Calculated properties

We ran r²SCAN on r²SCAN+rVV10 geometries on the reaction Si-F + HCl → Si-Cl + HF of one molecule with one Si-F bond in fluorinated silica glass (SiOF) at 7 at.% F (simulated as Si₃₆F₈O₆₈) (one representative scissile bond of 1.57 Å, first coordination shells: 1 F and 3 O around the attacked Si, 1 Si around the leaving F) (remark: not checked against measurements; the glass is a bond-switching model) and found that its reactant complex energy with respect to the isolated molecule and the empty glass is -0.16 eV.
When a zero-bias junction of w-Al₀.₆₇Sc₀.₃₃N(0001) with Nb-terminated NbN(111) on both sides (thickness = 8 cation planes, lower-concentration cation in ordered zigzag chains, misfit strain applied to the rock-salt NbN electrodes, abrupt interfaces and a single domain assumed) is calculated with PBEsol with a finer k-mesh on r²SCAN+rVV10 geometries (remark: the same calculation in r2SCAN+rVV10 missed its lab check; the electrode is strained by up to 5.0%; a band edge may be pinned at the Fermi level; includes any change in the interface's bonding), the Φ_n(P away from electrode) − Φ_n(P toward electrode) is 0.57 eV.